Simulation summary

crystal; symmetry; case; functional; lowest optical phonon at the zone centre (negative if imaginary) [cm⁻¹]
FeAsTe; P21/c; -2% uniaxial strain along [010]; PET-OMat-S (machine-learned potential); 98.63